DFT results

IrAg7 (Fm-3m, no. 225); r2SCAN; density of states N(E) averaged over approximately EF ± 0.2 eV 0.360 states/eV per atom
WZrO4 (Imm2, no. 44), constrained to the WMoO4 lattice; PBEsol+U; density of states N(E) averaged over approximately EF ± 0.2 eV 0.267 states/eV per atom
PdZn2 (Fm-3m, no. 225); PBEsol; density of states N(E) averaged over approximately EF ± 0.2 eV 0.314 states/eV per atom; Fermi-surface average of vF 10.80 10⁵ m/s
TiTa2NbC4 (Pmm2); PBEsol; density of states N(E) averaged over approximately EF ± 0.2 eV 0.337 states/eV per atom; Voigt–Reuss–Hill shear modulus 222.1 GPa; isotropic Young's modulus in the Voigt–Reuss–Hill (VRH) scheme 540.7 GPa; Hill-averaged Poisson ratio 0.217; longitudinal wave speed cL in a polycrystal 7.595 km s⁻¹; transverse sound velocity vt of the polycrystalline aggregate 4.565 km s⁻¹
V4WRu (Cmmm, no. 65), under biaxial strain of -1% in the (001) plane; AM05; density of states N(E) averaged over approximately EF ± 0.2 eV 0.499 states/eV per atom
Ti2Ag (I4/mmm, no. 139); HISS; density of states N(E) averaged over approximately EF ± 0.2 eV 0.348 states/eV per atom; Fermi-surface average of vF 5.759 10⁵ m/s
RhCu2 (P-3m1, no. 164); LDA; density of states N(E) averaged over approximately EF ± 0.2 eV 0.857 states/eV per atom; Fermi-surface average of vF 3.621 10⁵ m/s
NaCl-type GaTe, under biaxial strain of +0.75% in the (001) plane; optPBE-vdW; density of states N(E) averaged over approximately EF ± 0.2 eV 0.465 states/eV per atom; Fermi-surface average of vF 9.912 10⁵ m/s; elastic strain energy 0.486 meV per atom; mean in-plane stress σ∥ (positive = tensile) 0.543 GPa
Hf2ZrVN4 (Pmm2), on the lattice of Hf2ZrTaN4; LDA; density of states N(E) averaged over approximately EF ± 0.2 eV 0.481 states/eV per atom
Ta2NbMo3 (P4/mmm); r2SCAN-L; density of states N(E) averaged over approximately EF ± 0.2 eV 0.675 states/eV per atom
NiZnGe (Pmmm, no. 47); HSE06; density of states N(E) averaged over approximately EF ± 0.2 eV 0.349 states/eV per atom; Fermi-surface average of vF 7.939 10⁵ m/s
Sc3CuO (Pm-3m); r2SCAN+rVV10; density of states N(E) averaged over approximately EF ± 0.2 eV 0.958 states/eV per atom; direction-averaged Drude plasma frequency 1.923 eV; ρ0λ averaged over transport directions 27.41 10⁻¹⁶ Ω m²
Co2AlSi2 (P-3m1), +2% biaxial strain in the (0001) plane; HSE06; density of states N(E) averaged over approximately EF ± 0.2 eV 0.238 states/eV per atom; elastic strain energy 10.83 meV per atom; mean in-plane stress σ∥ (positive = tensile) 7.095 GPa
Zr2Ge (I4/mcm); LAK; density of states N(E) averaged over approximately EF ± 0.2 eV 0.414 states/eV per atom
Lu3InS (Pm-3m, no. 221), constrained to the Sc3InS lattice; optB86b-vdW; density of states N(E) averaged over approximately EF ± 0.2 eV 0.374 states/eV per atom
TaSi2 (Cmcm, no. 63), constrained to the HfSi2 lattice; r2SCAN; density of states N(E) averaged over approximately EF ± 0.2 eV 0.398 states/eV per atom